Computed values

Compound, Symmetry, System, Method, Work function Φ [eV]
Sr2RhZn(11-20), No. 160, 6.5 Å thick, r2SCAN+D3(BJ), 2.98
Zr5Rh4Cu, P4/mmm, "(110) surface, 9.3 Å film", DFT-r2SCAN, 3.82
ordered Hf0.5Zr0.5Zn2(100), No. 71, 6.4 Å thick, r2SCAN+SOC, 4.47
RhAg2F8(100), No. 12, 4.8 Å thick, AM05, 6.95